Calculated properties

When tetragonal Cs2K2Mg4Sb3As [I4mm, tetragonal] is calculated with DFT-LDA (remark: doubtful: it includes the strain energy of another functional's geometry), the alloy formation enthalpy from the P4mm parent compounds CsKMg2Sb2 and CsKMg2As2 is 10.10 meV per atom.